Calculated properties

Calculations on 4H-SiC (P63mc) with Tl on 6.25% of the C sites (3.0×10²¹ cm⁻³) (periodic array of neutral dopants, site beside 4 Si (hexagonal), at the undoped r2SCAN lattice, site symmetry 3m, no spin-orbit coupling) with HSE06 on r²SCAN geometries (remark: not checked against measurements; the structure may be peculiar to so small a cell; another form is close in energy, and other methods may prefer it) yield a calculated mean energy of the third-lowest impurity band in the gap (above the valence band edge) of 2.87 eV, a calculated bottom of the third-lowest impurity band in the gap (above the valence band edge) of 2.50 eV, a calculated top of the third-lowest impurity band in the gap (above the valence band edge) of 3.62 eV, a filling of the third-lowest impurity band in the gap of 50 %, a share on Tl of the third-lowest impurity band in the gap of 32 % and a share on Tl's neighbors of the third-lowest impurity band in the gap of 26 %.